Computed values

Task: estimate the DFT-r2SCAN result for a neutral indium vacancy (VIn) (site 1 of 2) in AgCuIn4 (space group Cccm) (36-atom host supercell) (remark: doubtful).
Answer: DOS within ~0.4 eV of E_F 0.345 states/eV per atom

Q: What does DFT-PBEsol give for Ga substituting for W (14-fold site) in W (space group Pm-3n) (1 in 32)?
A: The DOS within ~0.4 eV of E_F is 0.465 states/eV per atom.